First-principles data

formula & symmetry & functional & result \\
\hline
Ba$_2$AlO$_4$ & I4/mmm & GGA-PBEsol & electronic density of states near the Fermi level (within about 0.2 eV) 1.008 states/eV per atom; Voigt–Reuss–Hill shear modulus 43.77 GPa; VRH Young's modulus 114.5 GPa; elastic tensor component C$_{11}$ 160.0 GPa; elastic tensor component C$_{12}$ 71.23 GPa; elastic tensor component C$_{13}$ 69.00 GPa \\
CuSi$_2$ & Fm-3m & DFT-LDA & min. optical phonon freq. at Γ (imag. as negative) 234.4 1/cm \\